Calculated properties

| Formula | Space group | Method | Result | experimental value |
|---|---|---|---|---|
| sphalerite zinc telluride | - | DFT (r2SCAN) | εs 10.5 | static permittivity = 10.1 (zincblende, single crystal, clamped) |
| B2 nickel monoaluminide | #221 | HSEsol | lattice parameter a 2.844 Å | a = 2.887 Å (B2 (CsCl type), stoichiometric) |